First-principles data

amorphous InGaZnO4 quenched at 3 K/ps, Ga atom (bonded to 4 O; to 5 O without the defect; 2.13 Å from the defect) at an O vacancy holding one H (charge +1; as H on metal; the missing O was bonded to 2 Ga and 1 Zn; nearest metals Ga at 1.7 Å, Zn at 1.8 Å, Ga at 2.1 Å, Zn at 3.6 Å and In at 3.6 Å) by DFT-r2SCAN (remark: such values missed their lab check; a learned potential made the glass; includes a lasting rearrangement of the glass) -> C_Q(⁷¹Ga) -21.4 MHz, EFG asymmetry parameter η 0.59